DFT results

the Σ49 (853)[-111] symmetric tilt grain boundary in bcc Ta was studied in PBEsol + Landauer transport (remark: the same calculation in r2SCAN missed its lab check), where its specific resistance equals 0.722 fΩ m², its ⟨R⟩, average electron reflection probability equals 56.1 % and its area-normalized Landauer conductance equals 0.7775 ×10¹⁵ S/m².
The reaction Sr* + 2 F* + 2 Sn(acac)2(g) → Sr vacancy + Sr(acac)2(g) + 2 SnF(acac)(g) at a top Sr atom (originally bonded to 7 F) on (111) surface of SrF2 (simulation cell with a 1.29 nm² cross-section parallel to the surface) was studied in RPBE//r²SCAN+rVV10 (remark: r2SCAN+rVV10 missed its lab check on which materials etch), where its ΔE_rxn per atom removed (overall reaction) equals 3.21 eV.
gaseous GeI4 (name: germanium tetraiodide) was studied in ωB97X-D3(BJ), where its zero-point energy EZP equals 0.088 eV, its lowest harmonic wavenumber ν̃_min equals 54 cm-1 and its maximum harmonic vibrational wavenumber equals 300 cm-1.
a single Ru adatom on a 2-ML pseudomorphic Ag film on Ru(0001) was studied in r²SCAN+rVV10 (remark: this method missed its lab check on metal adatoms; the adatom is metastable, as it's lower once it enters or rearranges the surface; the added element's arrangement is assumed), where its Ead, free-atom reference (negative for exothermic adsorption) equals -2.749 eV.
Within BEEF-vdW on rescaled rev-vdW-DF2 geometries, N at a subsurface interstitial site of Rh(111) (most favorable subsurface site in the 2.15–4.3 Å depth range for the most weakly adsorbed atom at a coverage of 10.6 N atoms per nm² (6 per supercell), the rest left on the surface) (remark: the same calculation in rev-vdW-DF2 missed its lab check on pure metals; reference state: metastable, as a structure with two adatoms bonded lies lower) is found to have an energy difference ΔE with respect to N at the surface adsorption site of 0.25 eV.
a freestanding Hf0.5Zr0.5O2 membrane with (101) faces and 8 cation layers, derived from the polar oIII polymorph (Pca2_1) (polar axis along [001], Hf and Zr ordered in alternate layers, 1×2 supercell, F⁻ adsorbates (positive face) paired with substitutional F_O (negative face), 1 of each per 74 Å²) was studied in r²SCAN+rVV10 (remark: not checked against measurements), where its average cation Bader charge in cation layer 1 (counted from the positive polar surface) equals 2.61 e, its average cation Bader charge in cation layer 2 (counted from the positive polar surface) equals 2.65 e, its average cation Bader charge in cation layer 3 (counted from the positive polar surface) equals 2.67 e, its average cation Bader charge in cation layer 4 (counted from the positive polar surface) equals 2.67 e, its average cation Bader charge in cation layer 5 (counted from the positive polar surface) equals 2.67 e and its average cation Bader charge in cation layer 6 (counted from the positive polar surface) equals 2.67 e.
An O atom (bonded to 2 Ga and 1 Zn; 3.05 Å from the defect) at an O vacancy (charge 0; the missing O was bonded to 2 In and 2 Zn; nearest metals In at 1.7 Å, Zn at 1.8 Å, In at 2.4 Å, Ga at 3.0 Å and Zn at 3.5 Å) in InGaZnO4 in the amorphous phase was studied in r2SCAN (remark: such values missed their lab check; a learned potential made the glass; includes a lasting rearrangement of the glass), where its nuclear quadrupole coupling constant C_Q of ¹⁷O equals 4.37 MHz and its electric-field-gradient (EFG) asymmetry η equals 0.75.
The reaction Ru(tmm)(CO)3 → Ru(tmm)(CO)2* + CO (Ru(tmm)(CO)3 = tricarbonyl(trimethylenemethane)ruthenium) at a full inhibitor layer of trimethoxy(phenyl)silane (bound by SiPh(OMe)3 + H* → SiC8H11O2* + CH4O; 2.1 per nm²), less one molecule per cell, on amorphous SiO2 with 4.1 OH/nm² (1.45 nm² slab cell, gas phase at 10 Pa) was studied in transition-state theory on r²SCAN+rVV10 (remark: not checked against measurements; an unconfirmed saddle; one patch of a glass that a learned potential made; the reference layer relaxed to a lower form; the slab has a lower form; with estimated vibrations), where its log10 of the pre-exponential factor for the reaction from the adsorbed state in s⁻¹ at 250 °C equals 11.9 and its base-10 logarithm of the unimolecular rate constant from the adsorbed state in s⁻¹ at 250 °C equals -5.2.
Within r²SCAN+rVV10, the reaction Mo(NtBu)2(NMe2)2 → Mo(NtBu)2(NMe2)* + NMe2* (Mo(NtBu)2(NMe2)2 = bis(tert-butylimido)bis(dimethylamido)molybdenum) on amorphous TiO2 with 4.1 OH per nm² (1.46 nm² cell) (remark: one patch of a glass that a learned potential made) is found to have a d_Mo-O (new bond, product state) of 2.28 Å and a d_N-Ti (new bond, product state) of 1.93 Å.
the gas-phase dissociative electron attachment e⁻ + Hf(NHMe)(OMe)3 → Hf(OMe)3 + NHMe⁻ was studied in ωB97M-V//ωB97X-D3(BJ) (remark: not checked against measurements), where its thermodynamic threshold energy at 0 K equals 3.80 eV.
AlClI3 adsorbed on Al/Ni-terminated NiAl(110) was studied in RPBE//rev-vdW-DF2 (remark: the same calculation in rev-vdW-DF2 missed its lab check; an adsorbate has partly split), where its formation energy relative to Al(s), HCl(g), HI(g) and H2(g) equals -4.41 eV.
MoCl5 adsorbed on a full inhibitor layer of butanethiol (bound by BuSH + OH* → C4H9S* + H2O; 5.7 per nm²), less one molecule per cell, on wurtzite CoO(0001) with 5.7 bridging OH per nm² (a model of cobalt's native oxide) (1.40 nm² cell, gas at 10 Pa) was studied in transition-state theory on rev-vdW-DF2//r²SCAN+rVV10 (remark: not checked against measurements; it binds more strongly between the inhibitors; its electronic state is in doubt; rates may be too high at low temperature; the adsorbed precursor has a lower state, perhaps behind a barrier; the adsorbed precursor is ionized, so this holds only at about one per cell; this method nearly closes the oxide's gap; with estimated vibrations), where its log10 of the equilibrium site occupancy (fraction of sites) by the intact molecule at 400 °C, neglecting reactions equals -6.2.
Within PBE0-D3(BJ)/SMD//B3LYP-D4, Si–N bond scission by NH4⁺/HF2⁻ in water for the Si(NH2)2(OH)-NHSiH3 cluster model of silicon nitride (associative route in 1 M pre-associated etchant with 3 extra explicit solvent waters) (remark: this method missed its lab check) is found to have a Gibbs free energy of association of the separated reactants into the reactant complex at 25 °C of -5.5 kJ mol⁻¹, a G_rel of the 1st TS (forming Si–F bond, 25 °C, zero at separated reactants) of 22.4 kJ mol⁻¹, a relative Gibbs energy of intermediate 1 (adduct, 25 °C, separated reactants = 0) of -32.1 kJ mol⁻¹, a relative free energy of the second transition structure (H transfer) at 25 °C, with the sum of the isolated reactants set to zero of -22.6 kJ mol⁻¹, a ΔG(IM2) relative to isolated reactants (adduct, T = 25 °C) of -24.5 kJ mol⁻¹ and a free energy of the Si–F bond-forming transition state TS3 relative to the isolated reactants at 25 °C of 13.9 kJ mol⁻¹.
body-centered cubic molybdenum was studied in RPBE (remark: not checked against measurements), where its λep equals 0.430, its transport e-ph coupling strength λtr equals 0.398 and its logarithmic mean phonon energy, ω_log equals 21.7 meV. Experimentally, it has an electron–phonon coupling constant of 0.41 (bcc).
a t-ZrO2 (110) slab in vacuum (P42/nmc, 6 cation layers) (3.6 × 3.6 × 5.2 Å cell setting, -1.5% equibiaxial strain, adsorbate-free) was studied in one-shot HSE06 on r²SCAN+rVV10 orbitals and geometries (remark: not checked against measurements; it may have no barrier to the lower form; only metastable), where its specific surface energy (mean of both faces, relative to the equally strained crystal) equals 1.7 J m⁻² and its total energy minus that of the strain-free bulk P21/c structure equals 561.8 meV per cation.
The etch step *WCl5 + *Cl → WCl6(g) (the W is an adatom, and takes Cl from the terrace) on Cl-covered W(110) (5.3 Cl atoms per nm² on the terrace) (simulation cell with a 1.13 nm² cross-section parallel to the surface) was studied in transition-state theory on RPBE//r²SCAN+rVV10 (remark: not checked against measurements; a higher saddle may lie on the way; the products lie above the transition state), where its log10 of the first-order rate constant for the step from the initial state, in s⁻¹, at 25 °C equals -26.1, its log10 of the first-order rate constant for the step from the initial state, in s⁻¹, at 250 °C equals -9.2 and its log10 of the first-order rate constant for the step from the initial state, in s⁻¹, at 600 °C equals -0.2.
the reaction SiCl2N(C(CH3)(NCH3))(CH3)* → SiClN(C(CH3)(NCH3))(CH3)* + Cl* on Co/Si-terminated CoSi(100) was studied in optB88-vdW//rev-vdW-DF2 (remark: not checked against measurements), where its reaction energy with each species adsorbed separately equals 0.57 eV.
The etch step (*N)SiF3 + H2O(g) → *NH + SiF3(OH)(g) (H2O breaking the last Si-N back bond; once the site has reacted with 2 HF; the site also has a dative bond to *NH2) on amorphous Si3N4 with 4.3 NH2 and 4.3 NH per nm² (at the Si that starts bonded to F at 1.61, F at 1.61, F at 1.63, N at 1.73 and N at 2.15 Å, whose 1.73 Å bond breaks, 1.16 nm² cell) was studied in r²SCAN+rVV10 (remark: one patch of a glass that a learned potential made; one site of one small amorphous model; the surface is metastable, as it has a lower form), where its Si-O distance at the transition state (a bond that the reaction forms) equals 1.88 Å, its N-H distance at the transition state (a bond that the reaction forms) equals 1.38 Å, its scissile O–H bond length in the transition structure equals 1.18 Å, its Si-N distance at the transition state (a bond that the reaction breaks, shorter of two) equals 2.02 Å, its Si-N distance at the transition state (a bond that the reaction breaks, longer of two) equals 2.03 Å and its TS imaginary frequency (lower bound) equals 980 cm-1.
F on Te's site in rhombohedral Sb2Te3 [R-3m] (on the 3a site with 6 Sb neighbours at a mean 3.16 Å, with the pure elements as reservoirs) was studied in r²SCAN+rVV10 with HSE06 band edges (remark: an unsure finite-size correction; not checked against measurements), where its formation energy ΔEf with the Fermi level at the center of the bandgap equals -1.89 eV and its equilibrium charge state for a mid-gap Fermi level equals 1 e.
A defect pair of substitutional carbon and fluorine in an interstitial position in c-elemental silicon (charge -1, atom: C with 4 Si at 1.97 to 2.07 Å and 1 F at 2.46 Å, part of the defect) was studied in PBEsol ΔSCF on r²SCAN geometries (remark: such values missed their lab check; one k-point can split like atoms by about 0.3 eV), where its C 1s core-level binding energy shift relative to substitutional C on the Si site in charge state 0 equals -0.66 eV.
Within r2SCAN, interstitial Pd in amorphous Ta36Si14N50 (starting positions at the largest voids, after relaxation, mean over sites) (remark: not checked against measurements; a learned potential made the glass; the glass settled further at some sites) is found to have an insertion energy relative to bulk Pd of 0.47 eV.
A Ga atom (neighbours O at 1.83, 1.84 and 1.89 Å; nearest metal Ga at 2.82 Å; 3.1 Å from the defect) with the most spin in its sphere at an O vacancy holding one H (charge 0; as H on metal; the missing O was bonded to 3 Ga; nearest metals Ga at 1.8 Å, Ga at 2.0 Å, Ga at 2.7 Å, Ga at 3.1 Å and Ga at 3.4 Å) in In-Ga-O in the amorphous phase (In:Ga at. ratio 1:5) was studied in LAK on r²SCAN geometries (remark: a learned potential made the glass; this form is never the stable one in HSE06), where its site-projected s spin magnetisation (PAW sphere) equals 0.149 electrons, its p-electron spin moment of the atom within its PAW sphere equals 0.115 electrons and its d-projected spin population within the atomic PAW sphere equals 0.004 electrons.
the gas-phase dissociative ionization e⁻ + InMe3(OMe2) → InMe2(OMe2)⁺ + CH3 + 2 e⁻ was studied in r²SCAN-D4//ωB97X-D3(BJ) (remark: not checked against measurements), where its thermodynamic threshold energy at 0 K equals 7.63 eV.
tetragonal La2Ni5C3 [#127] (r2SCAN-relaxed structure) was studied in HSE06, where its ballistic conductance per unit area across the (001) plane equals 0.0982 ×10¹⁵ S/m², its ballistic conductance per unit area across the (100) plane equals 0.0979 ×10¹⁵ S/m², its ballistic conductance per unit area across the (110) plane equals 0.0887 ×10¹⁵ S/m², its ballistic conductance per unit area across the (101) plane equals 0.105 ×10¹⁵ S/m² and its ballistic conductance per unit area across the (111) plane equals 0.104 ×10¹⁵ S/m².
hexagonal HfOsSi [#189] (r2SCAN-relaxed structure) was studied in r²SCAN + Boltzmann transport with a constant mean free path (remark: not checked against measurements), where its orbital magnetoresistance with the field perpendicular to the current (three-axis average, field × mean free path = 100 T nm) equals 1.6 %, its orbital magnetoresistance with the field perpendicular to the current (three-axis average, field × mean free path = 1000 T nm) equals 54 %, its ordinary (orbital) longitudinal magnetoresistance averaged over three axes at a field–mean-free-path product of 100 T nm equals 0.72 % and its ordinary (orbital) longitudinal magnetoresistance averaged over three axes at a field–mean-free-path product of 1000 T nm equals 13 %.
Within r2SCAN, an O atom (bonded to 1 In and 3 Zn; 2.96 Å from the defect) at an O vacancy holding one H (charge -1; as H on metal; the missing O was bonded to 2 In and 1 Zn; nearest metals In at 1.6 Å, In at 2.1 Å, In at 2.2 Å, Zn at 2.6 Å and Zn at 3.1 Å) in amorphous In-Ga-Zn oxide (In:Ga:Zn = 3:1:1) (remark: not checked against measurements; a learned potential made the glass; it may ionize in a larger cell; metals trap two of the electrons, and in HSE06 such forms are almost never as stable as charge +1; without the cell's charged background, about 0.2 eV higher per unit of positive charge; with the core hole its sign may differ) is found to have an initial-state contribution to the O 1s binding energy shift from the average over O atoms in the defect-free film of 0.28 eV and an initial-state oxygen 1s core-electron binding energy minus that of the same atom without the defect of 0.33 eV.
Sr_Al at the 180° domain wall parallel to (11-20) in hexagonal wurtzite AlN ((11-20) armchair IDB, defect in the -1 charge state, 107 Å² of wall per defect, wall constrained to stay flat while moving) was studied in r²SCAN on r²SCAN+rVV10 geometries (remark: not checked against measurements), where its pristine-wall migration barrier for the same area of wall equals 2.048 eV.
Within dielectric-dependent range-separated hybrid r²SCAN, Re_W in free-standing monolayer 2H-WSe2 under 4% biaxial tensile strain (remark: depends on the cell's size; a charge is only barely stable; such values missed their lab check) is found to have a trap level Et − Ev (-1/0) of 1.86 eV, a trap depth Ec − Et (-1/0) of 0.09 eV and an absolute (0/-1) transition level (vacuum level = 0) of -3.99 eV.
the gas-phase formation of Al(SiH3)(CH3)2 and SiH3Cl from Al(CH3)2Cl and Si2H6 by silylation was studied in PBE0-D3(BJ)//ωB97X-D3(BJ) (remark: not checked against measurements), where its enthalpy of reaction at 298 K equals 82.4 kJ mol⁻¹.
the surface reaction Rh(CH3NC(CH3)NCH2)(CO)2(ads) → Rh(CO)2(ads) + CH3NC(CH3)NCH2(ads) on RhAl(110) with mixed Al/Rh termination was studied in RPBE//rev-vdW-DF2 (remark: this method puts whole depositions too far uphill), where its reaction energy with each species adsorbed separately equals -0.69 eV.
the BBB adsorbate on Ir(211) was studied in optB88-vdW//rev-vdW-DF2 (remark: the same calculation in rev-vdW-DF2 missed its lab check), where its formation energy w.r.t. BH3(g) + H2(g) equals -4.00 eV.
a parallel GaS bilayer along the AbbA BccB → AbbA CaaC sliding path (stacking notation starts at the bottom, capitals mark anions) was studied in optB86b-vdW (remark: the same calculation in r2SCAN+rVV10 missed its lab check; sensitive to the choice of valence shells), where its domain wall width w_shear (FK model) equals 4.28 nm.